Computed values

formula  space group  system  method  remark  result
gas-phase dissociative electron attachment e⁻ + SiH3(dmp) → SiH2(dmp) + H⁻  -  dmp: 3-dimethylaminopropyl  CCSD(T)//ωB97X-D3(BJ)  not checked against measurements  thermochemical threshold energy at 0 K 3.13 eV
a-InGaZnO4 (low density, 5.53 g/cc)  -  O atom (bonded to 1 In, 1 Ga and 2 Zn at 1.84 to 2.47 Å), no defects, quench #2  LAK on r2SCAN geometries  such values missed their lab check; a learned potential made the glass  quadrupole coupling C_Q of ¹⁷O 3.35 MHz
the gas-phase dissociative ionization e⁻ + WOCl4(NCMe) → WCl4(NCMe) + O⁺ + 2 e⁻  -  NCMe: acetonitrile  r2SCAN-D4//ωB97X-D3(BJ)  not checked against measurements  thermochemical threshold energy at 0 K 19.72 eV
amorphous mixed oxide of indium, gallium and zinc in the atomic proportions 3:1:2  -  O atom (neighbours Ga at 1.85 Å (which has 4 O), In at 2.11 Å (5 O), In at 2.13 Å (6 O)), defect-free quenched configuration #4, spectral broadening 1 eV, measured ZnO peak used as the energy calibration standard  LAK with a full core hole on r2SCAN geometries  such values missed their lab check; a learned potential made the glass  onset of the O K-edge absorption (where the cross-section reaches 0.25 Mb) 531.85 eV; centroid of the O K-edge absorption (over 528 to 548 eV) 538.37 eV; peak energy of the O K-edge absorption (1st of 2 peaks) 534.4 eV; peak energy of the O K-edge absorption (2nd of 2 peaks) 537.3 eV
alpha-Al2O3  R-3c  interstitial Ir, net spin 0 μB at charge +1 and 1 μB at charge 0  DD-r2SCAN  one charge is never the lowest (negative U); from an extrapolated curve; such barriers missed their lab check, and real ones can be far lower  classical capture barrier from the configuration-coordinate curves (electron capture at charge +1) 0.29 eV
isolated neutral P–V diatomic system  -  lowest electronic state found, relative to the separated-atom limit  scalar-relativistic ωB97M-V  not checked against measurements  interaction energy (0.45 Å apart) 1001.7 eV; interaction energy (0.5 Å apart) 747.3 eV; interaction energy (0.6 Å apart) 445.5 eV; interaction energy (0.7 Å apart) 284.0 eV; interaction energy (0.8 Å apart) 178.3 eV; interaction energy (0.9 Å apart) 108.2 eV
Ti-doped ZnO (P63mc, 2.08% of Zn sites substituted, 8.8×10²⁰ cm⁻³)  -  periodically repeated neutral dopants, lattice constants fixed at the undoped r2SCAN values, no SOC  r2SCAN meta-GGA  not checked against measurements  Fermi level above the conduction band edge (undoped host with as many electrons in jellium) 1.481 eV
gaseous TaF3Cl  -  name: chlorotrifluorotantalum  ωB97M-V without VV10//ωB97X-D3(BJ)  -  dipole moment 0.28 D
bare Pt(111)  -  Mo atom (in Cl2MoO; bonded to O and 2 Cl, and to 3 Pt of the surface) of the adsorbed product of the step MoO2Cl2 → MoOCl2* + O*, coverage 0.94 per nm²  PBEsol ΔSCF on r2SCAN+rVV10 geometries  its lab check passed, but had no case like this; the program warned about the relaxation's electronic state; its calibration, in a metal, may not carry over; the product may have lower forms; less sure for a transition metal in a compound  core-level Mo 3d5/2 binding energy (from the Fermi level, calibrated to one measured line) 229.39 eV
Ag  Fm-3m  -  TASK  not checked against measurements  ballistic conductance per area (across the (001) plane) 0.859 ×10¹⁵ S/m²; ballistic conductance per area (across the (110) plane) 0.909 ×10¹⁵ S/m²; ballistic conductance per area (across the (111) plane) 0.868 ×10¹⁵ S/m²; ballistic conductance per area (mean over all planes) 0.883 ×10¹⁵ S/m²
intermediate in the aqueous cleavage of the Si-N bond of SiH-NH at a corner of the cage Si4(NH)6, whose other corners bear H (a cluster model of silicon nitride) by HF2⁻  -  3 further explicit waters, etchant at 1 mol/L, associative path; at this point: adduct  B3LYP-D4/C-PCM  -  Si-N distance (bond to the leaving group) 2.170 Å; Si-F distance (new bond) 1.713 Å; angle between the new bond and the bond to the leaving group 171 degrees
Si  -  Al_Si–Ga_Si center, spin-1/2 defect with charge -1 in a roughly C_3v configuration  PBEsol on HSE06 geometries  -  net spin on all the Al atoms 0.20 electrons; net spin on all the Ga atoms 0.22 electrons; net spin on all the Si atoms 0.58 electrons